First-principles data

Compound	Space group	Case	Method	Remark	Result
Zr2SbP	P63/mmc	-	HSE06	-	calculated energy gap 0.0 eV
ZnGa2S4	Fd-3m, no. 227	-	PBEsol+D3(BJ)	-	electron effective mass 0.41 m_0
WMo3Se8	P-6m2	-	HSE06+D3(BJ)	-	calculated energy gap 1.4 eV
BaAlGeH	P3m1, no. 156	under uniaxial strain of +1% in the [0001] direction	PBEsol	doubtful	static dielectric constant κ 20